Q: What does r²SCAN give for AuIn3As2Te2 (P-4m2) (at 8 GPa)?
A: The length of lattice vector a is 4.254 angstrom, the c-axis length is 12.19 angstrom, the density is 7.128 g/cm³, the mean NN distance is 2.585 angstrom, the shortest In nearest-neighbour distance is 2.559 angstrom and the longest In–X distance (X = first-shell neighbor) is 2.720 angstrom.